First-principles data

r2SCAN+rVV10 predicts that an unsupported 8-cation-layer (011) slab cleaved from ferroelectric o-Hf0.5Zr0.5O2 (Pca21) (Ps along c, interleaved Hf and Zr atomic layers, H⁺(ads) on the negative surface and OH⁻(ads) on the positive, 2 each per 37 Å² cell) (remark: not checked against measurements) has an average M–(μ_3-OH) bond length at the P− surface of 2.37 Å and a mean net charge from Bader analysis of OH with 3 cation neighbours on the polarisation's negative face of -0.74 e.

r2SCAN+rVV10 gives an unsupported 8-cation-layer ZrO2 (011) slab cleaved from the monoclinic P21/c phase (5 H2O adsorbed on each surface per 38 Å² cell) (remark: not checked against measurements) a mean cation–OH bond distance for 3-fold coordinated OH at the surface of 2.27 Å, an avg. OH Bader charge (at the surface, bound to 3 cations) of -0.71 e, a mean Bader charge on H2O at the surface with no bonds to cations of -0.01 e, an average M–H2O bond length for surface H2O coordinated to 1 cation of 2.26 Å and a mean Bader charge of surface μ_1-H2O of -0.01 e.